DFT results

Crystal & Symmetry & experiment & Method & Remark & Result \\
\hline
Eu₂Sr₂P₂O & I4/mmm & - & r2SCAN+rVV10 & - & Re(ε) at 633 nm 7.0; ε″(633 nm) 2.7 \\
Rb2Np2PuTe6 & C2/m & - & r2SCAN+rVV10 & - & spontaneous magnetization 0.31 T; spin polarisation at the Fermi level 100 % \\
RbEuS₂O₈ & C2/c & - & HSE & - & theoretical smallest direct gap 2.92 eV \\
strontium gallium germanide (Sr₃Ga₂Ge₄) & C2/m & - & r²SCAN & - & avg. Bader vol. (Sr) 20.1 Å³; avg. Bader vol. (Ga) 19.9 Å³; avg. Bader vol. (Ge) 30.3 Å³ \\
Rb₂BiCl₅O₂₀ & P-1 & - & r²SCAN & - & incompressibility 15 GPa \\
cerium praseodymium samarium nitride (Ce₂PrSmN₄) & P2/m & - & r²SCAN & - & formation enthalpy -1.68 eV per atom \\
InAu₂AsSe₄ & P1 & - & r2SCAN+rVV10 & - & electron effective mass m* 0.43 m₀ \\
Sc₂Ba₃O₅Te & P4/mmm & - & r2SCAN shifted to the HSE06 gap & - & refractive index perpendicular to the c axis at 589 nm 2.27; refractive index nc at 589 nm 2.33 \\
Sr₂IBrF₂ & P4mm & - & r2SCAN+rVV10 & - & energy separation between the two highest valence bands 0.00 eV \\
Y₈Se₃S₄ & C2/m & - & r²SCAN & - & elastic constant C11 192 GPa; elastic constant C12 29.4 GPa; elastic constant C13 28.8 GPa; elastic constant C22 186 GPa; elastic constant C23 29.0 GPa; elastic constant C33 191 GPa \\
CaRb₂Cl₃F & Immm & - & r2SCAN+rVV10 & - & formation enthalpy -2.81 eV per atom \\
barium calcium manganese selenide (BaCa₂MnSe₄) & Cmcm & - & r2SCAN+rVV10 & - & hole effective mass along [001] 0.59 m₀; a-axis hole mass mh,a 3.5 m₀; hole eff. mass (b direction) 15 m₀ \\
scandium cobalt germanide (ScCo₄Ge₂) & P4₂/mnm & - & r²SCAN & - & Curie transition temperature 840 K; T_MFA 1300 K; Curie–Weiss θ 1300 K; bandwidth of the spin-wave dispersion 767 meV \\
Na2PmPuTe4 & P2/m & - & r2SCAN+rVV10 & - & cell volume per atom 32.5 Å^3/atom \\
Au-Zn-In compound Au₃Zn₂In₂ & C2/m & - & r²SCAN & - & electric field gradient Vzz at Zn 3.07 ×10²¹ V/m²; asymmetry parameter of the electric field gradient at Zn 0.74; magnitude of the Zn quadrupole coupling constant 9.06 MHz; highest ν_NQR(Zn) 2.50 MHz; electric field gradient Vzz at In -4.23 ×10²¹ V/m²; asymmetry parameter of the electric field gradient at In 0.86 \\
Sb₂Te & Cmcm & - & r2SCAN+rVV10 & - & 450 nm reflectance 87 %; 550 nm reflectance 88 %; 633 nm reflectance 89 %; 650 nm reflectance 89 % \\
LaCaSrSbO₆ & P-1 & - & r²SCAN & - & electron effective mass in a direction tilted 10 degrees from the perpendicular to the ab plane 0.66 m₀; effective mass of electrons at an angle of 12° to the crystallographic b axis 0.83 m₀; electron effective mass m* along a direction tilted 6° from the reciprocal axis a* 0.91 m₀ \\
barium silver arsenide (Ba₃Ag₄As₄) & Immm & - & r2SCAN+rVV10 & metallic, and in good metals electrons carry most of the heat & K/G 2.06; longitudinal elastic wave velocity (vl) 3.77 km s⁻¹; shear wave velocity 2.05 km s⁻¹; mean sound speed 2.28 km s⁻¹; θD 234 K; theoretical minimum κL 0.52 W/mK \\
scandium nickel arsenide (ScNi₄As₂) & P4₂/mnm & - & r²SCAN & - & plasma frequency 2.96 eV; vF,rms 2.79 ×10⁵ m/s; product of electrical resistivity ρ and carrier mean free path λ 17.0 ×10⁻¹⁶ Ω m²; minimum plasma frequency 2.45 eV; largest intraband plasma frequency 3.78 eV; resistivity–mean free path product along the best axis 10.7 ×10⁻¹⁶ Ω m² \\
yttrium scandium oxide (YSc₃O₆) & Ia-3 & - & r²SCAN & - & electric field gradient Vzz at Y 13.1 ×10²¹ V/m²; asymmetry parameter of the electric field gradient at Y 0.00; electric field gradient Vzz at Sc -1.83 ×10²¹ V/m²; asymmetry parameter of the electric field gradient at Sc 0.40; magnitude of the Sc quadrupole coupling constant 9.73 MHz; highest ν_NQR(Sc) 2.05 MHz \\
rubidium lithium plutonium telluride (RbLiPuTe₃) & Cmcm & - & r2SCAN+rVV10 & - & density of states effective mass for electrons 7.1 m₀; conduction-band effective DOS at 300 K 4.8e+20 cm⁻³; ΔE to next CB (same spin) 0.00 eV; hole mass 2.0 m₀; hole DOS effective mass 2.8 m₀; effective density of states at the valence band edge at 300 K 1.2e+20 cm⁻³ \\
strontium manganese tin oxide (Sr₂MnSnO₆) & P4/mmm & - & r2SCAN+U & - & magnitude of the Mn quadrupole coupling constant 59.3 MHz; highest ν_NQR(Mn) 17.8 MHz; electric field gradient Vzz at Sn 11.5 ×10²¹ V/m²; asymmetry parameter of the electric field gradient at Sn 0.00 \\
bismuth telluride iodide & P3m1 & optical gap = 0.45 eV (295 K, indirect edge, includes energy of participating phonon, absorption edge) & HSE & - & theoretical Eg 1.70 eV \\
lead(II) hydroxide & Cm & - & r²SCAN & - & NN O–H separation 0.97 angstrom; NN Pb–O separation 2.37 angstrom \\